{"formula": "monoclinic TiSnS2Se2", "sg": "Cm, monoclinic", "case": "P replacing S (site 3 of 3), 1 in every 12 substituted", "xc": "DFT (LDA)", "DOS near E_F (about ±0.4 eV) [states/eV per atom]": 0.297}
{"formula": "trigonal copper germanium selenide (Cu2GeSe3)", "sg": "P31m, trigonal", "case": "Bi replacing Ge, 1 in every 6 substituted", "xc": "DFT-HSE06", "DOS near E_F (about ±0.4 eV) [states/eV per atom]": 0.180}